Rb4KAgTe2H2 in I4/mmm by BLYP (remark: doubtful: the cell and its end members may not have kept one structure) => excess enthalpy over a mechanical mixture of P4/mmm Rb2KTeH and P4/mmm Rb2AgTeH -20.86 meV per atom